Calculated properties

1. LaAg2SbO2Se2 (P4mm): DFT (PBEsol) heat of formation -1.29 eV per atom
2. Mg2Cd5Se2Te5 (R3m): MS0 (remark: doubtful: it includes the strain energy of another functional's geometry) heat of formation -0.67 eV per atom
3. BaZrN2 (R-3m): PET-OMAD-S (machine-learned potential) heat of formation -1.27 eV per atom
4. Co2Ag2CuIr (C2/m): DFT (PBEsol) heat of formation 0.36 eV per atom
5. CaYB2S6 (R-3): rSCAN (remark: doubtful: it includes the strain energy of another functional's geometry) heat of formation -1.20 eV per atom
6. In4GaP4Bi (R3m): DFT (PBEsol) heat of formation -0.14 eV per atom
7. Mg2Ti4CN (P-3m1): r2SCAN meta-GGA heat of formation -0.80 eV per atom
8. InBAsSb (P4/mmm): HSE06 hybrid DFT heat of formation 0.83 eV per atom
9. MnNiSb2 (P-3m1): r2SCAN meta-GGA (remark: not the ground state) heat of formation -0.21 eV per atom
10. InAl2Ga2P3As2 (Cm): OFR2 (remark: doubtful: it includes the strain energy of another functional's geometry) heat of formation -0.47 eV per atom
11. Mn2Pd12BiSb (I4/mmm), spins ferromagnetic: MS0 (remark: doubtful: it includes the strain energy of another functional's geometry) heat of formation -0.36 eV per atom
12. NaNbO3 (P4mm): SevenNet-l3i5 (machine-learned potential) heat of formation -2.40 eV per atom [measured: NaNbO3 (Pbcm): formation enthalpy = -2.7277 eV/atom (298 K)]
13. BaSrSc4O8 (P1): MACE-MPA-0 (machine-learned potential) heat of formation -3.34 eV per atom
14. C5H12Te4 (I-4): r²SCAN+rVV10 heat of formation 0.08 eV per atom
15. TiAlCu3 (R3m), R3m chemical order, 50% hetero-pairs: DFT (PBEsol) heat of formation -0.14 eV per atom
16. MoNi3Co2 (P-6m2): mBEEF heat of formation 0.13 eV per atom
17. PbB2ZrO6 (R-3): DFT (PBEsol) heat of formation -2.58 eV per atom
18. Hg5S4Te (I-4): TPSS (remark: doubtful: it includes the strain energy of another functional's geometry) heat of formation -0.09 eV per atom
19. Ba3Bi2C7 (I4/mmm): DFT-LDA (remark: doubtful: it includes the strain energy of another functional's geometry) heat of formation 2.07 eV per atom
20. Sc2Rh4Cu2B (I4/mmm): DFT (PBEsol) heat of formation -0.70 eV per atom
21. Sn2In2Te5 (P3m1), P3m1 chemical order, 21% hetero-pairs: rMS-RPBEl (remark: doubtful: it includes the strain energy of another functional's geometry) heat of formation -0.25 eV per atom
22. Hf2Pt3 (Cmcm): SOGGA heat of formation -1.10 eV per atom
23. CdMgS2 (I-42d): SCAN (remark: doubtful: it includes the strain energy of another functional's geometry) heat of formation -1.25 eV per atom
24. Pb2Sc2S3Po2 (P-3m1): r²SCAN+rVV10 heat of formation -1.12 eV per atom